Calculated properties

[DFT (r2SCAN)] ScTi2NbN4 [P2/m]: Sc 3d partial density of states at the Fermi level per eV per Sc atom = 0.24, Ti 3d partial density of states at the Fermi level per eV per Ti atom = 0.76, Nb 4d partial density of states at the Fermi level per eV per Nb atom = 0.78, N 2p partial density of states at the Fermi level per eV per N atom = 0.11
[r²SCAN+rVV10] triclinic C10H11BrN3O3Re [P-1]: distance to the convex hull = 209 meV per atom, E_coh per atom = 4.96 eV per atom, density = 2.51 g/cc, formation enthalpy with spin-orbit coupling = -0.292 eV per atom
[DFT (r2SCAN)] hexagonal hafnium cobalt carbide (HfCoC) [P-62m]: hafnium electric field gradient (Vzz) = -2.57 ×10²¹ V/m², ηQ(Hf) = 0.03, absolute value of eQV_zz/h at the hafnium nucleus = 209 MHz, highest zero-field quadrupole resonance frequency of the Hf nuclei = 44.8 MHz, cobalt electric field gradient (Vzz) = -0.56 ×10²¹ V/m², ηQ(Co) = 0.00
[DFT (r2SCAN)] monoclinic Cu-Au compound Cu4Au [C2/m]: Im ε_inter at ħω = 0.5 eV = 100, Im ε_inter at ħω = 0.75 eV = 26, Im ε_inter at ħω = 1 eV = 9.0, Im ε_inter at ħω = 1.25 eV = 4.2, Im ε_inter at ħω = 1.5 eV = 2.4, Im ε_inter at ħω = 2 eV = 8.3